DFT results

Task: estimate the r2SCAN meta-GGA result for hexagonal TiVIr$_{6}$ (P$\bar{6}$m2, #187) (P = 5 GPa).
Answer: change in cell volume -1.456 %

Task: estimate the GGA-PBEsol result for tetragonal manganese monosulfide (P4$_{2}$/mnm, #136) (P = 2.5 GPa).
Answer: change in cell volume -4.429 %

Task: estimate the GGA-PBEsol result for Fe3NiSi4 (R3) (at 2.5 GPa).
Answer: change in cell volume -1.055 %

Q: What does r²SCAN+rVV10 give for trigonal Sn$_{2}$ZrS$_{4}$Te$_{2}$ (P$\bar{3}$m1, #164) (P = 8 GPa)?
A: The change in cell volume is -14.73 %.

Task: estimate the r2SCAN meta-GGA result for Pt2Si3 (P63/mmc) (at 12 GPa).
Answer: change in cell volume -5.603 %

Task: estimate the r2SCAN meta-GGA result for TiMnO$_{3}$-II (P = 7.5 GPa).
Answer: change in cell volume -3.772 %

Q: What does HSE06 hybrid DFT give for tetragonal CsCu$_{2}$P (I4$_{1}$/amd, #141) (P = 0.5 GPa)?
A: The change in cell volume is -1.435 %.

Task: estimate the r2SCAN meta-GGA result for rhombohedral Y$_{8}$Te$_{3}$ (R$\bar{3}$m, #166) (P = 4 GPa).
Answer: change in cell volume -7.510 %

Task: estimate the r²SCAN+D3(BJ) result for trigonal SnZnSe$_{2}$ (P3m1, #156) (P = 2 GPa).
Answer: change in cell volume -5.957 %

Q: What does r²SCAN+D3(BJ) give for monoclinic C$_{5}$FeO$_{5}$ (C2/c, #15) (P = 3 GPa)?
A: The change in cell volume is -14.65 %.

Task: estimate the r2SCAN meta-GGA result for rhombohedral Pb$_{3}$Hg$_{2}$S$_{4}$Te (R3m, #160) (P = 6 GPa).
Answer: change in cell volume -8.045 %

Q: What does r²SCAN+rVV10 give for rhombohedral ferric bromide (R$\bar{3}$, #148) (P = 0.5 GPa)?
A: The change in cell volume is -2.612 %.